At the r²SCAN level, B6GdNi12 (Cmc21) shows a nearest-neighbour bond length d(Ni–B) of 1.97 Å and a nearest-neighbour bond length d(Gd–B) of 2.98 Å.
At the r²SCAN level, Y3PdGe2 (Pnma) shows a nearest-neighbour bond length d(Pd–Ge) of 2.61 Å and a nearest-neighbour bond length d(Y–Pd) of 2.89 Å.
At the r²SCAN level, Al7Ir4Mg3 (C2/m) shows a nearest-neighbour bond length d(Ir–Al) of 2.43 Å and a nearest-neighbour bond length d(Mg–Ir) of 2.58 Å.
At the r2SCAN+rVV10 level, C6H18Cl4CoN2 (P-1) shows a nearest-neighbour bond length d(N–H) of 1.03 Å, a nearest-neighbour bond length d(H–C) of 1.09 Å, a nearest-neighbour bond length d(H–Cl) of 2.16 Å and a nearest-neighbour bond length d(Co–Cl) of 2.25 Å.
At the r²SCAN level, Ru4ZnZr3 (R-3m) shows a nearest-neighbour bond length d(Zr–Ru) of 2.65 Å and a nearest-neighbour bond length d(Ru–Zn) of 2.73 Å.
At the r2SCAN+U level, ClCuO2Pb (Cmcm) shows a nearest-neighbour bond length d(Cu–O) of 1.83 Å, a nearest-neighbour bond length d(Pb–O) of 2.54 Å and a nearest-neighbour bond length d(Pb–Cl) of 3.05 Å.
According to r2SCAN+rVV10, Br6Fr2NaTb (Fm-3m) has a nearest-neighbour bond length d(Tb–Br) of 2.78 Å, a nearest-neighbour bond length d(Na–Br) of 2.86 Å and a nearest-neighbour bond length d(Fr–Br) of 3.99 Å.
According to r2SCAN+rVV10, C17H11FN4O3S2 (P-1) has a nearest-neighbour bond length d(C–H) of 1.08 Å, a nearest-neighbour bond length d(C–O) of 1.22 Å, a nearest-neighbour bond length d(O–N) of 1.22 Å, a nearest-neighbour bond length d(C–N) of 1.31 Å, a nearest-neighbour bond length d(C–F) of 1.35 Å and a nearest-neighbour spacing d(C–C) of 1.38 Å.
According to r2SCAN+rVV10, C7H14Cl2O3 (Pmn21) has a nearest-neighbour bond length d(C–H) of 1.08 Å, a nearest-neighbour bond length d(C–O) of 1.42 Å and a nearest-neighbour bond length d(C–Cl) of 1.78 Å.
At the r²SCAN level, S3TlYZn (Cmcm) shows a nearest-neighbour bond length d(Zn–S) of 2.30 Å, a nearest-neighbour bond length d(Y–S) of 2.74 Å and a nearest-neighbour bond length d(Tl–S) of 3.32 Å.
At the r²SCAN level, Cu3Fe2Pd4 (C2/m) shows a nearest-neighbour bond length d(Fe–Cu) of 2.58 Å, a nearest-neighbour bond length d(Fe–Pd) of 2.58 Å and a nearest-neighbour bond length d(Pd–Cu) of 2.58 Å.
At the r²SCAN level, Ge7La3 (Cmmm) shows a nearest-neighbour spacing d(Ge–Ge) of 2.58 Å and a nearest-neighbour bond length d(La–Ge) of 3.00 Å.
According to r²SCAN, Hf3AlO (Cmcm) has a nearest-neighbour bond length d(Hf–O) of 2.25 Å and a nearest-neighbour bond length d(Hf–Al) of 2.79 Å.
According to r2SCAN+rVV10, CdKLiS2 (C2/m) has a nearest-neighbour bond length d(Li–S) of 2.43 Å, a nearest-neighbour bond length d(Cd–S) of 2.51 Å and a nearest-neighbour bond length d(K–S) of 3.10 Å.
At the r²SCAN level, BeN4SrTh2 (Cmcm) shows a nearest-neighbour bond length d(Be–N) of 1.63 Å, a nearest-neighbour bond length d(Th–N) of 2.30 Å and a nearest-neighbour bond length d(Sr–N) of 2.72 Å.
According to r²SCAN, Rh2Zn4GeSi (P-6m2) has a nearest-neighbour bond length d(Rh–Ge) of 2.36 Å, a nearest-neighbour bond length d(Rh–Si) of 2.36 Å, a nearest-neighbour bond length d(Rh–Zn) of 2.62 Å and a nearest-neighbour spacing d(Zn–Zn) of 2.64 Å.
At the r²SCAN level, PdAuZn2 (P4/mmm) shows a nearest-neighbour bond length d(Au–Zn) of 2.69 Å and a nearest-neighbour bond length d(Pd–Zn) of 2.69 Å.
According to r²SCAN, CrMgMnS4 (C2/c) has a nearest-neighbour bond length d(Mn–S) of 2.35 Å, a nearest-neighbour bond length d(Cr–S) of 2.41 Å and a nearest-neighbour bond length d(Mg–S) of 2.41 Å.
At the r²SCAN level, Sc4GaBiO (Cmcm) shows a nearest-neighbour bond length d(Sc–O) of 2.12 Å, a nearest-neighbour bond length d(Sc–Ga) of 2.84 Å and a nearest-neighbour bond length d(Sc–Bi) of 2.99 Å.
At the r2SCAN+rVV10 level, BeCl4GaLi (P21/m) shows a nearest-neighbour bond length d(Be–Cl) of 2.01 Å, a nearest-neighbour bond length d(Li–Cl) of 2.45 Å and a nearest-neighbour bond length d(Ga–Cl) of 2.81 Å.
According to r2SCAN+rVV10, Cl8Li2NpSn (P-1) has a nearest-neighbour bond length d(Li–Cl) of 2.33 Å, a nearest-neighbour bond length d(Np–Cl) of 2.58 Å and a nearest-neighbour bond length d(Sn–Cl) of 2.76 Å.
At the r²SCAN level, BH6N2Na (P21/c) shows a nearest-neighbour bond length d(N–H) of 1.02 Å, a nearest-neighbour bond length d(B–H) of 1.23 Å and a nearest-neighbour bond length d(Na–H) of 2.37 Å.
According to r2SCAN+rVV10, La9O5Sb5 (P4/n) has a nearest-neighbour bond length d(La–O) of 2.32 Å and a nearest-neighbour bond length d(La–Sb) of 3.29 Å.
According to r2SCAN+rVV10, NH4TlCl3 (P1) has a nearest-neighbour bond length d(N–H) of 1.03 Å, a nearest-neighbour bond length d(H–Cl) of 2.23 Å and a nearest-neighbour bond length d(Tl–Cl) of 2.51 Å.